First-principles data

Al diffusion along the Σ13 (31-40)[0001] symmetric tilt grain boundary in hcp Ru | DFT (r2SCAN) (remark: this method missed its lab check) | diffusion barrier of the Al_RuV_Ru pair along [0001] 1.57 eV | diffusion barrier of the Al_RuV_Ru pair along [5-720] 1.71 eV | activation energy for migration of the Al interstitial or interstitialcy along [0001] 1.33 eV | activation energy for migration of the Al interstitial or interstitialcy along [5-720] 2.11 eV